| crystal | space group | case | theory | result | observed |
|---|---|---|---|---|---|
| tin monophosphide | Cmcm | - | r2SCAN | theoretical density 5.39 g/cm^3; cohesive energy of the solid 3.21 eV per atom; N(EF) 0.331 per eV per atom | SnP (GeP type, tetragonal, I4mm): density 5.68 g/cm³ (high-pressure phase quenched to ambient, powder X-ray diffraction) |
| CeBi6O12 | P-1 | - | r2SCAN | theoretical density 8.84 g/cm^3; cohesive energy of the solid 4.31 eV per atom | - |
| Re3IrSi4 | R3 | - | r2SCAN | theoretical density 13.22 g/cm^3; decomposition energy ΔEd (compound minus competing phases) 68 meV per atom; cohesive energy of the solid 6.43 eV per atom; N(EF) 0.43 per eV per atom | - |
| CaMgZr3C2O3 | R3m | - | r2SCAN | theoretical density 5.48 g/cm^3; cohesive energy of the solid 6.65 eV per atom; N(EF) 0.131 per eV per atom | - |
| YCuSi | P6_3/mmc | - | r2SCAN | theoretical density 5.37 g/cm^3; decomposition energy ΔEd (compound minus competing phases) -66 meV per atom; cohesive energy of the solid 4.96 eV per atom; N(EF) 0.41 per eV per atom | - |
| Na2Li4GeSbS2 | I-4m2 | - | vdW-DF3-opt2 | theoretical density 2.91 g/cm^3; decomposition energy ΔEd (compound minus competing phases) 155 meV per atom; N(EF) 0.18 per eV per atom | - |
| Ta4Nb2C5 | R-3m | - | r2SCAN | theoretical density 12.29 g/cm^3; decomposition energy ΔEd (compound minus competing phases) 27 meV per atom; cohesive energy of the solid 8.21 eV per atom; N(EF) 0.25 per eV per atom | - |
| La5Si3O13 | P6_3/m | - | r2SCAN | theoretical density 5.47 g/cm^3; decomposition energy ΔEd (compound minus competing phases) 49 meV per atom; cohesive energy of the solid 6.86 eV per atom | - |
| GeSi2As3 | Cm | - | r2SCAN+rVV10 | theoretical density 4.20 g/cm^3; decomposition energy ΔEd (compound minus competing phases) 18 meV per atom; cohesive energy of the solid 3.89 eV per atom | - |
| rhodium orthovanadate | Cc | non-spin-polarized | r2SCAN+U | theoretical density 5.84 g/cm^3 | - |
| Mg2AgB3 | Cmcm | - | r2SCAN | theoretical density 4.49 g/cm^3; decomposition energy ΔEd (compound minus competing phases) 94 meV per atom; cohesive energy of the solid 4.24 eV per atom; N(EF) 0.24 per eV per atom | - |
| MnFeO3 | Ibca | - | r2SCAN+U | theoretical density 5.00 g/cm^3; decomposition energy ΔEd (compound minus competing phases) 17 meV per atom | MnFeO3 (bixbyite, Ia-3): density 5.032 g/cm³ (X-ray) |